diamond cubic Si, Mn(i), charge 0, spin 3/2, about C3v symmetry, nucleus: Si with 4 Si at 2.35 to 2.36 Å, 5.94 Å from the atom with the most spin, mean of 3 alike by HSE → spin density integrated over the atom's Voronoi cell -0.002 electrons, atomic s spin population ρ_s (PAW sphere) -0.002 electrons, N_p↑ − N_p↓ in the atom's PAW sphere 0.001 electrons
α-quartz SiO2 [P3221], (P(Si)–F(O)) defect complex, charge -1, spin 1/2, about C1 symmetry, nucleus: F with 1 Si at 1.69 Å, part of the defect, 2.64 Å from the atom with the most spin by HSE (remark: this charge is never the stable one) → spin density integrated over the atom's Voronoi cell 0.042 electrons, atomic s spin population ρ_s (PAW sphere) 0.002 electrons, N_p↑ − N_p↓ in the atom's PAW sphere 0.025 electrons
3C-SiC [F-43m], vacancy of C next to a vacancy of Si, 3C polytype, charge -1, spin 1/2, about Cs symmetry, nucleus: Si with 4 C at 1.88 to 1.89 Å, 4.62 Å from the atom with the most spin by r2SCAN on HSE06 geometries → spin density integrated over the atom's Voronoi cell 0.005 electrons
monoclinic HfO2, Ni(i), charge +1, spin 1/2, about Ci symmetry, nucleus: Ni with 4 O at 1.98 to 1.99 Å and 2 Hf at 2.47 to 2.48 Å, part of the defect and with the most spin by r2SCAN on HSE06 geometries → spin density integrated over the atom's Voronoi cell 0.866 electrons